DFT results

When an atomically thin sheet of MoSeTe (space group Pmn21, No. 31) (3-layer) is calculated with PBE+D3(BJ), the mean distance to the closest neighbouring atom is 2.605 Å, the z_max − z_min of the atomic positions is 16.77 Å and the average spacing between adjacent layers is 6.426 Å.

We ran GGA-PBEsol on the (10-10) surface plane of hexagonal zirconium ruthenium phosphide (film 11.1 angstroms in thickness) and found that its average DOS within approximately ±0.2 eV of the Fermi level is 0.691 states/eV per atom.

When the (10-10) surface of Sc2InN3 (space group P-3m1) (11.2 Å film) is calculated with r²SCAN, the calculated energy band gap is 0.46 eV.

When a neutral missing F atom in a sheet of cadmium fluoride (CdF2) (36-site supercell) is calculated with HSE, the net spin magnetisation per cell is 1 Bohr magnetons and the largest atomic spin magnetic moment is 0.071 Bohr magnetons.

When the (110) surface plane of MnFe (space group Pm-3m, No. 221) (film 3.9 angstroms in thickness) is calculated with GGA-PBEsol (remark: doubtful), the E_surf is 2.72 J/m2.

When the (001) surface plane of orthorhombic strontium zirconate (space group Pnma, No. 62) (film 8.6 angstroms in thickness) is calculated with GGA-PBE, the ionization energy is 5.44 eV.

We ran GGA-PBE on the (100) surface plane of Sr2Pb3 (space group P4/mbm, No. 127) (film 16.9 angstroms in thickness) and found that its average DOS within approximately ±0.2 eV of the Fermi level is 0.587 states/eV per atom.

We ran PET-MAD-S 1.6 (machine-learned potential) on Sb4SeTe5 (space group C2/m, No. 12) and found that its average volume per atom is 33.2 Å^3/atom.